Calculated properties

formula, system, theory, remark, result
"thermal ALD of Mo5Si3 on Si-terminated Mo5Si3(110) from MoO2Br2, then SiH4, then H2", "doses: 10 Pa for 2 s then 100 Pa for 10 s then 100 Pa for 10 s, with 5 s purges", a mean-field microkinetic model on rev-vdW-DF2 (worse than guessing on published processes), "this model missed its lab check; some by-products' volatility is assumed; saturation is unsure, as dense layers rebuild the surface; no growth of Mo5Si3, with solid SiO2 favoured; that may be false, as this functional puts deposition too far uphill", net Mo growth per cycle (400 °C) 0.00 atoms/nm²; net Si growth per cycle (400 °C) 0.00 atoms/nm²
"thermal ALD of MoSi2 on Mo/Si-terminated tetragonal MoSi2(110) from MoCl5, then SiH3N(CH3)2", "doses: 10 Pa for 2 s then 100 Pa for 10 s, with 5 s purges", a mean-field microkinetic model on rev-vdW-DF2 (worse than guessing on published processes), "this model missed its lab check; some by-products' volatility is assumed; saturation is unsure, as dense layers rebuild the surface; by-products leave only because the model's crowding weakens their binding; self-limited growth, with solid C favoured; the amount may depend on the film's assumed reach", net Mo growth per cycle (300 °C) 0.20 atoms/nm²; net Si growth per cycle (300 °C) 0.39 atoms/nm²; net Mo growth per cycle (400 °C) 1.8 atoms/nm²; net Si growth per cycle (400 °C) 3.7 atoms/nm²